crystal & system & theory & remark & thermochemical threshold energy at 0 K [eV] \\
\hline
gas-phase dissociative electron capture by [TaCl$_5$(py)] producing [TaCl$_5$]⁻ and neutral pyridine & py: pyridine & PBE0-D3(BJ)//ωB97X-D3(BJ) & not checked against measurements & -1.24 \\
Cl-atom loss on electron ionization of gaseous SnCl$_2$(NH$_2$) (products: SnCl(NH$_2$)⁺ + Cl + 2 e⁻) & - & ωB97M-V//ωB97X-D3(BJ) & not checked against measurements & 10.96 \\
electron-induced ion-pair dissociation of gaseous GaH(NH$_3$) into NH$_3$⁺ and GaH⁻ & - & PBE0-D3(BJ)//ωB97X-D3(BJ) & not checked against measurements & 10.24 \\
gas-phase dissociative electron attachment e⁻ + Zr(OEt)3 → Zr(OEt)2⁻ + OEt & - & r2SCAN-D4//ωB97X-D3(BJ) & not checked against measurements; a structure keeps a stray imaginary mode & 4.49 \\
gas-phase dissociative electron attachment e⁻ + Mo(CO)3(CNMe) → Mo(CO)3⁻ + CNMe & CNMe: methyl isocyanide & r2SCAN-D4//ωB97X-D3(BJ) & not checked against measurements & 0.54 \\
gas-phase dissociative electron attachment e⁻ + Hacnac → CH3NHC(CH3)CHCO + CH3⁻ & parent molecule: 4-methylamino-3-penten-2-one & B2GP-PLYP-D3(BJ)//ωB97X-D3(BJ) & not checked against measurements & 3.62 \\
reaction HfOBr(g) + e⁻ → HfBr⁺(g) + O⁻(g) + e⁻ & - & r2SCAN-D4//ωB97X-D3(BJ) & not checked against measurements & 13.20 \\
appearance of Br⁺ from gaseous NHBr$_2$ under electron impact (co-products: NHBr + 2 e⁻) & - & CCSD(T)//ωB97X-D3(BJ) & not checked against measurements & 13.30 \\
I⁺ production in the gas phase through e⁻ + ICl → I⁺ + Cl + 2e⁻ & - & r2SCAN-D4//ωB97X-D3(BJ) & not checked against measurements & 12.49 \\
the gas-phase dissociative electron attachment e⁻ + BH(NH3) → B(NH3) + H⁻ & - & ωB97M-V//ωB97X-D3(BJ) & not checked against measurements; a ground state's spin is unsure & 2.91 \\
the gas-phase dissociative electron attachment e⁻ + GeMeI → GeI + CH3⁻ & - & B2GP-PLYP-D3(BJ)//ωB97X-D3(BJ) & not checked against measurements & 2.63 \\
gas-phase dissociative ionization e⁻ + MoO2(NMe2) → MoO(NMe2) + O⁺ + 2 e⁻ & - & CCSD(T)//ωB97X-D3(BJ) & not checked against measurements; a large triples correction & 20.27 \\